First-principles data

| crystal | symmetry | functional | permittivity at 633 nm (ε1) | permittivity at 633 nm (ε2) |
|---|---|---|---|---|
| LaPdPt2Al2 | P-3m1 | DFT (r2SCAN) | -5.3 | 20 |
| Nd3Ni13B2 | P6/mmm | DFT (r2SCAN) | -6.7 | 26 |
| Mg5In6 | C2/m | DFT (r2SCAN) | -32 | 21 |
| Nb3Cr3C | Fd-3m | DFT (r2SCAN) | 3.4 | 37 |
| BaRhZnGa | R3m | DFT (r2SCAN) | -3.3 | 11 |
| LaPtIn | Pnma | DFT (r2SCAN) | 0.47 | 14 |
| Ir4Pt | I4/m | DFT (r2SCAN) | -24 | 33 |
| TaAlGe | C2/c | DFT (r2SCAN) | 7.5 | 20 |
| Zr3SnC | Cmcm | DFT (r2SCAN) | 4.4 | 15 |
| Mn2RhAuN | P4/mmm | DFT (r2SCAN) | 3.9 | 20 |
| CaZrIr4Si4 | P4/mmm | DFT (r2SCAN) | 3.2 | 15 |
| ordered Ba0.5Ca0.5Pd5 | Pmmm | DFT (r2SCAN) | -8.0 | 17 |